Simulation summary

| formula | symmetry | measured | theory | remark | result |
|---|---|---|---|---|---|
| La2MnRh2 | Immm | - | r2SCAN+SOC | - | MCA constant 0.26 MJ/m³; magnetocrystalline anisotropy energy 0.18 meV per magnetic atom |
| Mg3Rh4Sb | R-3m | - | DFT (r2SCAN) | - | resistivity–mean free path product along the worst axis 22.2 ×10⁻¹⁶ Ω m² |
| AgInMn2S4 | I-42m | - | DFT (r2SCAN) | - | electric field gradient (EFG) Vzz at silver nuclei 0.29 ×10²¹ V/m²; asymmetry parameter of the electric field gradient at Ag 0.00; electric field gradient (EFG) Vzz at manganese nuclei 1.22 ×10²¹ V/m²; asymmetry parameter of the electric field gradient at Mn 0.00; Mn quadrupolar coupling constant CQ (absolute value) 9.72 MHz; max. NQR freq. (Mn) 2.92 MHz |
| Al12La2Ni7 | P-6 | - | DFT (r2SCAN) | - | unscreened Drude plasma frequency ħω_p 3.00 eV; lowest bare plasma energy over all polarisations 1.84 eV; energy of the lowest-lying plasmon 15.27 eV; total solar absorptance of an opaque surface 42 %; T_lum (film thickness 10 nm) 23 %; hyperbolic spectral bandwidth Δ(ħω) 0.00 eV |
| CdGeO5Ti | C2/c | - | DFT (r2SCAN) | - | ΔHf -2.3 eV atom⁻¹ |
| rock-salt SbY | - | density 5.97 g/cm³ (298 K), bulk modulus 58 GPa | r2SCAN+rVV10 | - | shear modulus of elasticity 41.3 GPa; modulus of elasticity 102 GPa; lateral contraction ratio ν 0.24; density 5.92 g/cm³; bulk modulus 65.9 GPa; elastic anisotropy (universal index) 1.1 |
| As2Na4Sr | R-3m | - | r2SCAN+SOC | - | spin-splitting energy ΔE (VB) 0.00 meV; valence-band spin-splitting constant 0.00 eV Å; spin splitting ΔCB 0.00 meV; conduction-band spin-splitting coefficient α 0.00 eV Å |
| BaCa2ZnO4 | Cmcm | - | DFT (r2SCAN) | - | nearest-neighbour bond length d(Zn–O) 1.93 Å; nearest-neighbour bond length d(Ca–O) 2.29 Å; nearest-neighbour bond length d(Ba–O) 2.74 Å |
| Ca2Ge4NiRh3 | P-4m2 | - | DFT (r2SCAN) | - | occupation n_3d per Ni atom 8.9; occupied Ni 3d band center relative to the Fermi level -2.12 eV; occupation n_4d per Rh atom 8.5; occupied Rh 4d band center relative to the Fermi level -2.93 eV; occupation n_4s per Ge atom 1.5; occupied Ge 4s band center relative to the Fermi level -9.24 eV |
| Fe2Pt8Ga | C2/m | - | DFT (r2SCAN) | - | resistivity–mean free path product along the worst axis 19.9 ×10⁻¹⁶ Ω m²; transport spin polarization 40 % |
| Ba2BiO6Ru | Fm-3m | - | DFT (r2SCAN) | - | occupation n_4d per Ru atom 5.5; mean energy of the filled ruthenium 4d states measured from the valence band edge -4.53 eV; occupation n_2p per O atom 5.0; mean energy of the filled oxygen 2p states measured from the valence band edge -3.12 eV |
| Ta3Nb4Sn | P4/mmm | - | DFT (r2SCAN) | - | volume 18 Å³ per atom |
| Ba3Th2PuN6 | C2/m | - | DFT (r2SCAN) | - | occupation n_5p per Ba atom 5.9; occupied Ba 5p band center relative to the Fermi level -13.11 eV; occupation n_6d per Th atom 1.8; occupied Th 6d band center relative to the Fermi level -2.27 eV; occupation n_5f per Th atom 0.6; occupied Th 5f band center relative to the Fermi level -1.54 eV |
| F8GaNaSn2 | P-1 | - | r2SCAN shifted to the HSE06 gap | - | n(589 nm) at 20° from the a axis 1.64; refractive index at 589 nm for light polarized at 24° to b 1.67; principal refractive index at 589 nm (axis nearly normal to the ab plane) 1.85 |
| LaS3Tb | Pnma | - | hybrid DFT (HSE06) | 4f levels left out | calculated Eg^dir 1.61 eV |
| F8LiNaZn2 | C2/m | - | hybrid DFT (HSE06) | - | highest Zn on-site moment magnitude within atom-centered spheres 0.31 μ_B; highest F on-site moment magnitude within atom-centered spheres 0.18 μ_B |
| Mn2HfSnO6 | R3 | - | r2SCAN+U | - | electron band mass 0.37 m_0 |
| CsLaO3Pb | P21/m | - | hybrid DFT (HSE06) | - | calculated Eg^dir 3.82 eV; calculated SOC-corrected band gap 3.65 eV; calculated smallest direct gap including spin–orbit coupling (SOC) 3.71 eV |
| PtRhZn | Pm | - | DFT (r2SCAN) | - | avg. Bader charge (Rh) -0.16 e; avg. Bader charge (Pt) -0.42 e; avg. Bader charge (Zn) 0.58 e |
| Ca2LaSi4Zn4 | Immm | - | DFT (r2SCAN) | - | lightness (L*) 73; CIELAB red-green coordinate a* 2; b* -8; C* (CIELAB color) 8 |
| Ge4Pt3RhY2 | P-4m2 | - | DFT (r2SCAN) | - | incompressibility 150 GPa |
| Ca2O8Rh3Sr | R3m | - | DFT (r2SCAN) | - | occupation n_4d per Rh atom 7.2; occupied Rh 4d band center relative to the Fermi level -2.77 eV; occupation n_2p per O atom 5.0; occupied O 2p band center relative to the Fermi level -4.00 eV |
| Au3K7O2 | I4/mmm | - | r2SCAN shifted to the HSE06 gap | - | calculated blueshift of the absorption onset from the bandgap 0.07 eV; threshold energy for direct absorption of 10 per micrometer 2.55 eV; α_dir(589 nm) 6.7 per μm; ideal PCE at 0.5 μm absorber thickness (direct transitions only) 27.7 % |
| Cu3O6Ru | R-3 | - | r2SCAN+U | - | nearest-neighbour bond length d(Ru–O) 1.91 Å; nearest-neighbour bond length d(Cu–O) 1.93 Å |
| BaAg3Bi2 | C2/m | - | r2SCAN+rVV10 | - | plasma energy ħω_p 2.77 eV; rms electron group velocity at EF 5.46 ×10⁵ m/s; λ × ρ0 38.5 ×10⁻¹⁶ Ω m²; plasma frequency along the direction where it is lowest 1.37 eV; largest principal plasma frequency 3.52 eV; product of resistivity and electron mean free path along the most favourable axis 24.1 ×10⁻¹⁶ Ω m² |
| Na6MnBr8 | Fm-3m | - | r2SCAN+U+rVV10 | - | magnetization M 0.0 Bohr magnetons per atom |
| AgMnO6Pt | C2/c | - | DFT (r2SCAN) | - | Ag 4d projected DOS at the Fermi level (states/eV per Ag atom) 0.49; Mn 3d projected DOS at the Fermi level (states/eV per Mn atom) 0.30; Pt 5d projected DOS at the Fermi level (states/eV per Pt atom) 0.92; O 2p projected DOS at the Fermi level (states/eV per O atom) 0.49 |
| C13H9BrOS | P21 | - | r2SCAN+rVV10 shifted to the HSE06 gap | - | long-wavelength refractive index 1.96; optical dielectric constant 3.83; n at 589 nm 2.10; Δn (long-wavelength limit) 0.020; birefringence (λ = 589 nm) 0.104; Abbe coefficient 7.2 |
| BiZnIn2O6 | R3 | - | DFT (r2SCAN) | - | avg. Bader charge (Bi) 2.14 e; avg. Bader charge (Zn) 1.37 e; avg. Bader charge (In) 1.95 e; avg. Bader charge (O) -1.24 e |
| Mg2Pd3Cu | P-3m1 | - | DFT (r2SCAN) | - | Pd 4d projected DOS at the Fermi level (states/eV per Pd atom) 0.17; Cu 3d projected DOS at the Fermi level (states/eV per Cu atom) 0.077 |
| Tl2Mn3Cl8 | C2/m | - | r2SCAN+U+rVV10 | - | electron band mass 5.30 m_0 |
| Al2Zn | I4/mmm | - | DFT (r2SCAN) | - | unscreened Drude plasma frequency ħω_p 11.80 eV; lowest bare plasma energy over all polarisations 11.38 eV; energy of the lowest-lying plasmon 15.49 eV; localised surface plasmon Q factor (−ε1/ε2) for 633 nm light 0.62; total solar absorptance of an opaque surface 12 %; T_lum (film thickness 10 nm) 7 % |